DFT results

Crystal & Symmetry & Case & Functional & Remark & Result \\
\hline
Mg2STe & P3m1 & -2% uniaxial strain along [0001] & GGA-PBEsol & - & mean atomic volume 27.4 Å3/atom \\
Ga2BSb3 & Imm2 & - & PET-MAD-S 1.6 (machine-learned potential) & without LO-TO splitting & highest Γ-point phonon frequency 539 cm⁻¹ \\
monoclinic LaScTa2O8 & C2 & -3% equibiaxial strain in (100), other strain components zero & r2SCAN meta-GGA & - & average nearest-neighbor distance 1.950 Å; smallest first-neighbour distance of scandium 2.132 Å; longest center-to-vertex distance in the Sc coordination polyhedron 2.464 Å \\
trigonal ScIn2N3 & P3m1 & ε_biax = -1% in the (0001) plane & HSE06 hybrid DFT & - & calculated bandgap 1.65 eV \\
ScGaAl2N4 & Cmmm & - & DFT-LDA & - & calculated bandgap 2.08 eV \\
rhombohedral Li2CN2 & R-3m & - & RS-DDH & - & calculated bandgap 6.61 eV \\
triclinic HfZrTiTe3S3 & P1 & - & r2SCAN+rVV10 & doubtful: it includes the strain energy of another functional's geometry & energy of mixing ΔE_mix (reference states: HfZrTiS6 and HfZrTiTe6, both in space group P312) 16.03 meV/atom \\
BaBiPO6 & P312 & - & GGA-PBEsol & - & calculated bandgap 1.48 eV \\
tetragonal BeCd4Se5 & I-4 & - & GGA-PBEsol & without LO-TO splitting & highest Γ-point phonon frequency 452 cm⁻¹ \\
orthorhombic H5NBr2 & Imm2 & - & HSE06+D3 & - & a-axis length 5.840 Å; unit-cell edge length b 6.130 Å; unit-cell parameter c 7.222 Å; crystal density 2.298 g/cc; average nearest-neighbor distance 1.273 Å; smallest first-neighbour distance of bromine 1.491 Å \\
tetragonal AgZrZn2 & P4/mmm & - & PET-MAD-S 1.6 (machine-learned potential) & - & formation energy per atom -0.20 eV atom⁻¹ \\
monoclinic TeSe2 & C2 & - & HSE06+D3(BJ) & - & calculated direct band gap 1.296 eV \\
hexagonal PdAuO2 & P6_3/mmc & - & AM05 & - & density of states within about 0.2 eV of the Fermi energy 0.680 states/eV per atom \\
rhombohedral FeIr3 & R-3m & - & vdW-DF-cx & - & total magnetic moment per atom 0.77 μB per atom \\
Pt2AgGa2 & P-3m1 & on the lattice of Pt2ZnGa2 & TM & - & density of states within about 0.2 eV of the Fermi energy 0.327 states/eV per atom \\
trigonal Ba2NiPdO6 & P-3m1 & - & HSE06 hybrid DFT & - & calculated bandgap 3.03 eV \\